When Sc₃RhCu₂Al₃ in P6̄2m, no. 189 is calculated with GGA-PBEsol, the mean density of states in a window of roughly ±0.2 eV centred on EF is 0.827 states/eV per atom.

We ran r²SCAN+SOC on ordered Sr₀.₂Ca₀.₈Ag in P4/mmm, no. 123 (+1% biaxial strain in the (001) plane) and found that its mean density of states in a window of roughly ±0.2 eV centred on EF is 0.679 states/eV per atom.

We ran LDA on Zr₃NbCN₂ in Imm2, no. 44 and found that its mean density of states in a window of roughly ±0.2 eV centred on EF is 0.469 states/eV per atom.

When CaCuO2 in Cmmm (at 12 GPa) is calculated with vdW-DF2, the mean density of states in a window of roughly ±0.2 eV centred on EF is 0.267 states/eV per atom.

When Ag2Cd2InGa in Pm (+3.6% biaxial strain in the (001) plane, other dimensions held) is calculated with SCAN+rVV10, the mean density of states in a window of roughly ±0.2 eV centred on EF is 0.314 states/eV per atom.

We ran LDA on Al₄N₃Sb in P4̄m2, no. 115 and found that its mean density of states in a window of roughly ±0.2 eV centred on EF is 0.319 states/eV per atom.

We ran LDA on Mg₄La₂PtCd in Amm2, no. 38 and found that its mean density of states in a window of roughly ±0.2 eV centred on EF is 0.635 states/eV per atom.

When ordered Sn₂CTe₀.₅Se₀.₅ in P6̄m2, no. 187 (at 3 GPa) is calculated with PBEsol+D3(BJ), the mean density of states in a window of roughly ±0.2 eV centred on EF is 0.382 states/eV per atom.

When Al4N2AsSb in P3m1 (at 10 GPa) is calculated with GGA-PBEsol, the mean density of states in a window of roughly ±0.2 eV centred on EF is 0.254 states/eV per atom.

We ran WC on Fe2Si in P-62m (at 3 GPa) and found that its mean density of states in a window of roughly ±0.2 eV centred on EF is 0.776 states/eV per atom, its spin polarization P close to the Fermi level is -35.99 % and its maximum atom-resolved spin moment is 2.049 μB.

When Mg₂Pt₄B in Cmmm, no. 65 (-2% biaxial strain in the (001) plane) is calculated with r²SCAN, the mean density of states in a window of roughly ±0.2 eV centred on EF is 0.281 states/eV per atom, the energy difference ΔE with respect to the unstrained lattice is 14.51 meV atom⁻¹ and the average in-plane stress (σxx + σyy)/2 (tensile > 0) is -8.129 GPa.

We ran GGA-PBEsol on ScAgNiGa in P63mc and found that its mean density of states in a window of roughly ±0.2 eV centred on EF is 0.561 states/eV per atom.

When Nb6GeSb in Pm-3 is calculated with optB88-vdW (remark: doubtful: the average over energy may be far from the value at the Fermi level itself, and can even change the other way), the mean density of states in a window of roughly ±0.2 eV centred on EF is 1.224 states/eV per atom.

We ran LDA on ScHfNi₄Al₂ in P6̄m2, no. 187 and found that its mean density of states in a window of roughly ±0.2 eV centred on EF is 0.725 states/eV per atom.

When hexagonal yttrium disilicide (+1% uniaxial strain along [0001]) is calculated with r²SCAN, the mean density of states in a window of roughly ±0.2 eV centred on EF is 0.550 states/eV per atom, the average Fermi velocity is 7.403 10⁵ m/s, the energy difference ΔE with respect to the unstrained lattice is 0.758 meV atom⁻¹ and the uniaxial normal stress (compression negative) is 1.224 GPa.

We ran r²SCAN on Mn₂Fe₅Pt in P4mm, no. 99 (remark: doubtful: the cell isn't fully relaxed) and found that its mean density of states in a window of roughly ±0.2 eV centred on EF is 0.840 states/eV per atom, its spin polarization P close to the Fermi level is -40.20 % and its maximum atom-resolved spin moment is 3.680 μB.

When Cr₂AsTe₆ in P3̄1m, no. 162 is calculated with r²SCAN+rVV10, the mean density of states in a window of roughly ±0.2 eV centred on EF is 0.549 states/eV per atom, the spin polarization P close to the Fermi level is -3.25 % and the maximum atom-resolved spin moment is 3.046 μB.

When Pd₃Ag₂Sn in Cmmm, no. 65 is calculated with HSE, the mean density of states in a window of roughly ±0.2 eV centred on EF is 0.225 states/eV per atom.

We ran EV93 on SnGe in C2/m (-0.8% biaxial strain in the (001) plane) and found that its mean density of states in a window of roughly ±0.2 eV centred on EF is 0.009 states/eV per atom.

When KErO₂ in R3̄m, no. 166 is calculated with GGA-PBEsol (remark: doubtful: the run may have ended in a false, metastable or unconverged electronic or spin state), the mean density of states in a window of roughly ±0.2 eV centred on EF is 1.424 states/eV per atom, the average Fermi velocity is 0.483 10⁵ m/s and the spin polarization P close to the Fermi level is -100 %.

We ran r²SCAN+SOC on A15 wolfram and found that its mean density of states in a window of roughly ±0.2 eV centred on EF is 0.329 states/eV per atom.

When LuC₂ (lutetium dicarbide) in C2/c, no. 15 (on the lattice of GdC2) is calculated with HSE, the mean density of states in a window of roughly ±0.2 eV centred on EF is 0.237 states/eV per atom.

We ran PBEsol+U+SOC on YPdAs₂ in P4/nmm, no. 129 and found that its mean density of states in a window of roughly ±0.2 eV centred on EF is 0.733 states/eV per atom.

We ran optB88-vdW on SrAg₂Si₂ in I4/mmm, no. 139 (+2% biaxial strain in the (001) plane, other dimensions held) and found that its mean density of states in a window of roughly ±0.2 eV centred on EF is 0.316 states/eV per atom, its energy difference ΔE with respect to the unstrained lattice is 7.472 meV atom⁻¹ and its average in-plane stress (σxx + σyy)/2 (tensile > 0) is 2.738 GPa.